Computed values

2H-AlN, antimony-on-nitrogen substitution (Sb<sub>N</sub>), charge +2, spin 1, about Cs symmetry, nucleus: N with 4 Al at 1.87 to 1.90 Å, 3.04 Å from the atom with the most spin by HSE06 -> isotropic hyperfine parameter A<sub>iso</sub> of ¹⁴N 4.68 MHz, ¹⁴N dipolar HFCC A<sub>dip</sub> (A∥ = A<sub>iso</sub> + 2A_dip) 1.78 MHz, ¹⁴N NQCC 0.43 MHz, asymmetry parameter η 0.47, site spin magnetisation (Voronoi-cell integration) 0.067 electrons, site-projected net spin of s character (PAW sphere) 0.004 electrons